DFT-r2SCAN gives Zr substituting for Hf (6-fold site) in Hf5Si4 (P41212) (1 in 20) an a of 7.044 angstrom, a unit-cell parameter c of 12.85 angstrom, an average of the 6 shortest interatomic distances from the doping site of 2.680 angstrom and a relative change in mean atomic volume of 0.260 %.
HISS predicts that Br3 Cs1 Ni1 (P6$_{3}$/mmc) has a largest single-site spin moment (m$_{max}$) of 1.690 μB.
rVV10 gives S1 Sb2 Te2 (Pm) a cell volume per atom of 31.5 A^3/atom.
HISS predicts that Hf2 Ir1 O8 W1(010) (Cmm2) (10.2 Å film) (remark: doubtful: it includes the strain energy of another functional's geometry) has a surface energy γ of 0.84 J/m2.
PET-MAD-S 1.6+D3(BJ) (machine-learned potential) predicts that neutral V$_{\mathrm{Au}}$ (next to 6 Au and 8 Rb) in Au3 Fr1 Rb2 (P4/mmm) (24-atom cell, from the pure elements) has a defect formation energy of 0.16 eV.
DFT-HSE06 predicts that the (100) surface of Pd3Sn (I4/mmm) (6.1 Å film) has a density of states N(E) averaged over approximately E$_{F}$ ± 0.2 eV of 0.251 states/eV per atom.
SOGGA predicts that In$_{\mathrm{Zn}}$ in Ni9 Ta1 Zn2 (P4/mmm) (1 in 8) has a density of states N(E) averaged over approximately E$_{F}$ ± 0.4 eV of 0.978 states/eV per atom, a spin polarization near the Fermi level of -26.15 %, a total spin moment per cell of 6.502 μB and a largest single-site spin moment (m$_{max}$) of 0.398 μB.
DFT-PBEsol gives Cs2 Se4 Tl1 V1 (I-42m) (remark: doubtful) a directionally averaged hole effective mass (harmonic mean) of 1.260 m0.
DFT (LDA) predicts that Co1 Fe1 Ni3 (P3m1) has a density of states N(E) averaged over approximately E$_{F}$ ± 0.4 eV of 1.389 states/eV per atom, a spin polarization near the Fermi level of -36.10 % and a largest single-site spin moment (m$_{max}$) of 2.150 μB.
r2SCAN+D3(BJ) predicts that ordered Mg$_{0.5}$Cd$_{0.5}$O(010) (Pmmn) (9.0 Å film) has an EA of 3.22 eV.
HSE12s predicts that the (110) surface of Nb8Ir (I4/mmm) (6.8 Å film) (remark: doubtful: it includes the strain energy of another functional's geometry) has a surface energy γ of 2.75 J/m2.
DFT-PBEsol predicts that Ag2 Au3 Ca1 Mg1 (C2) has a cell volume per atom of 19.0 A^3/atom.
DFT-PBEsol gives Co$_{\mathrm{Cu}}$ (site 1 of 2) in Ba$_{2}$YCu$_{4}$O$_{8}$ (Y124) (25% Co) a density of states N(E) averaged over approximately E$_{F}$ ± 0.4 eV of 0.335 states/eV per atom and a spin polarization near the Fermi level of -36.46 %.
HISS predicts that Al1 Co1 Hf1 Ir1 (F-43m) has a magnetization M of 0.25 Bohr magnetons per atom.
DFT-PBEsol predicts that K2 Mg1 Sn1 Te4 (I-42m) has a theoretical largest gap near E$_{F}$ of 0.810 eV and a theoretical gap between the highest occupied and lowest unoccupied levels of 0.810 eV.
PET-OMat-S (machine-learned potential) gives Zr substituting for W (next to 9 Al and 3 Cu) in W2AgCuAl8 (P312) (1 in 6) a ΔE$_{sub}$ of -0.45 eV.
MACE-MPA-0 (machine-learned potential) predicts that Hg1 In6 Te4(110) (P-1) (4.0 Å film) has a surface energy γ of 0.14 J/m2.
DFT-PBEsol predicts that Cr1 Ru3(10-10) (P6$_{3}$/mmc) (11.5 Å film) has a surface energy γ of 2.87 J/m2.
DFT (LDA) gives Sb$_{\mathrm{Se}}$ (site 3 of 7) in Ga7 In1 Se7 Te1 (P3m1) (1 in 21) (remark: doubtful: the moment doesn't fit the electron count, so bands are partly filled on this k-mesh) a total spin moment per cell of 0.553 μB and a largest single-site spin moment (m$_{max}$) of 0.178 μB.
DFT (LDA) gives Cr1 V8(100) (I4/mmm) (17.7 Å film) a work function of 4.06 eV.
DFT-PBEsol gives neutral Vac$_{\mathrm{Y}}$ in O12 V1 Y6 (R-3) (38-atom cell) a density of states N(E) averaged over approximately E$_{F}$ ± 0.4 eV of 0.394 states/eV per atom, a spin polarization near the Fermi level of -37.09 %, a total spin moment per cell of 4.999 μB and a largest single-site spin moment (m$_{max}$) of 0.600 μB.
DFT-r2SCAN gives Pb$_{\mathrm{Ti}}$ (site 2 of 4) in C1 Cr1 N4 Ti4 (R3m) (1 in 16) a ΔE$_{sub}$ of 9.66 eV.
DFT-PBEsol gives Ir2 Pd1 Y4 (R-3m) an E$_{form}$ of -0.78 eV/atom.
optB88-vdW gives In1 Pd3 Sn4 Sr2 (P-4m2) a density of states N(E) averaged over approximately E$_{F}$ ± 0.4 eV of 0.443 states/eV per atom.